{"compound": "(100)-oriented LuBiO3 surface", "space_group": "#62", "system": "12.2 Å film", "method": "r²SCAN", "ionization potential (IP) [eV]": 5.71}
{"compound": "Y6PtIn2", "space_group": "#189", "system": "Pb at the In position, 1 in 6", "method": "AM05", "remark": "doubtful: it includes the strain energy of another functional's geometry", "substitution energy [eV]": -0.31}